First-principles data

Formula; Symmetry; System; Method; Remark; Result
Al2PAs; P3m1; -; DFT (LDA); -; harmonic mean of the directional hole effective masses 0.357 m0
marcasite ferrous disulfide; -; +1.6% [001] uniaxial strain, lateral dimensions fixed; DFT (r2SCAN); -; "harmonic mean of the directional hole effective masses 0.919 m0; energy relative to the unstrained structure 2.840 meV/atom; uniaxial stress σ (positive in tension) 4.761 GPa"
SrGeMoO6; P312; ε_biax = -1.5% in the (11-20) plane; DFT (PBE); doubtful; harmonic mean of the directional hole effective masses 2.577 m0
Zr2SrBaO6; Amm2; ε_biax = +1.5% in the (100) plane; DFT (PBEsol); -; "harmonic mean of the directional hole effective masses 1.388 m0; energy relative to the unstrained structure 6.017 meV/atom; direction-averaged in-plane stress σ_ip (positive for tension) 4.487 GPa"
lead aluminate (PbAl2O4); Cc; at the lattice parameters of PbGa2O4; DFT (PBEsol); doubtful; harmonic mean of the directional hole effective masses 2.502 m0
ZrWO5; I4mm; -; revPBE; doubtful; harmonic mean of the directional hole effective masses 1.635 m0
PbHfBa2O6; P4/mmm; +2.4% [001] uniaxial strain, lateral dimensions fixed; r2SCAN+SOC; doubtful; harmonic mean of the directional hole effective masses 0.836 m0
KLiNb2O6; C2; +2.4% biaxial strain in the (001) plane, other dimensions held; DFT (r2SCAN); doubtful; harmonic mean of the directional hole effective masses 2.020 m0
Ba3HfTi2O9; Pmm2; -; DFT (r2SCAN); doubtful; harmonic mean of the directional hole effective masses 1.334 m0
CoSbS; P213; -2.4% biaxial strain in the (001) plane, other dimensions held; DFT (PBEsol); -; "harmonic mean of the directional hole effective masses 0.442 m0; energy relative to the unstrained structure 21.74 meV/atom; direction-averaged in-plane stress σ_ip (positive for tension) -9.553 GPa"
mullite-type Al4Bi2O9; -; +2% (001) biaxial strain, out-of-plane dimension fixed; DFT (PBEsol); -; "harmonic mean of the directional hole effective masses 2.145 m0; direction-averaged in-plane stress σ_ip (positive for tension) 4.878 GPa"
Ga2InAlO6; P-3m1; ε_biax = -0.75% in the (10-10) plane; DFT (PBEsol); doubtful; harmonic mean of the directional hole effective masses 1.738 m0